Computed values

Compound & Symmetry & Case & Functional & Remark & Result \\
\hline
monoclinic hafnium tantalum molybdenum germanide Hf4TaMo3Ge4 & Pm & - & BEEF-vdW & - & volume 17.6 Å³/atom \\
tetragonal Sc4CSb2 & I4/mmm & neutral point defect V_{Sc} (10-fold site), 35-atom cell, from the pure elements & HSE06 & doubtful: it includes the strain energy of another functional's geometry & formation energy 1.11 eV \\
tetragonal Sc-V-Al compound ScV4Al8 & I4/mmm & neutral point defect Vac_{Al} (12-fold site), 26-atom cell & WC & - & density of states within about 0.4 eV of the Fermi level 0.809 states/eV per atom \\
tin arsenide SnAs & - & freestanding sheet & HISS & - & ionization energy 5.97 eV \\
LiAuS2 & C2/m & (100) surface, 13.4 Å film & LDA & - & ionization energy 6.15 eV \\
tetragonal strontium iridium germanide SrIrGe3 & I4mm & (100) slab, 8.9 Å film & r2SCAN & - & surface energy 0.93 J/m2 \\
rhombohedral Pt3TeS4Se & R3 & freestanding sheet, 2 layers & r2SCAN+D3(BJ) & - & cleavage energy 0.53 J/m2 \\
monoclinic Ti-Pd compound Ti2Pd3 & C2/m & point defect In_{Ti}, 1 in 12 & PBEsol & - & lattice constant a 4.666 Å; lattice constant b 14.17 Å; lattice constant c 4.596 Å; mean distance from the doped site to its 12 nearest neighbours 2.875 Å; change in volume per atom 0.858 % \\
monoclinic Mg2Cd2SeTe3 & C2 & - & LDA & - & calculated widest gap near the Fermi level 0.922 eV; calculated gap between filled and empty levels 0.922 eV \\
monoclinic beryllium zinc sulfide BeZnS2 & Cm & (11-20) slab, 5.4 Å film & r2SCAN & - & ionization energy 6.52 eV \\
tetragonal Ti-Mo-Ni compound Ti2MoNi & P4/mmm & (110) slab, 6.6 Å film & optB88-vdW & - & calculated band gap 0.00 eV \\
rhombohedral Ba-Pd-Ga-Al compound Ba2Pd6GaAl & R-3 & - & HSE06 & - & density of states within about 0.2 eV of the Fermi level 0.162 states/eV per atom \\
monoclinic Cu4ScInAl2S4Se4 & C2 & - & PBEsol & - & mean electron effective mass 0.16 m_e \\
orthorhombic Al5P2AsSb2 & Imm2 & (100) slab, 8.2 Å film & TASK & - & electron affinity 3.75 eV \\
monoclinic Cs2Fe2I5Br & Cm & - & PBEsol & - & volume 39.9 Å³/atom \\
K2Li2SnTe4 & Fmm2 & (110) surface, 8.6 Å film & MACE-MPA-0+D3(BJ) (machine-learned potential) & - & surface energy 0.31 J/m2 \\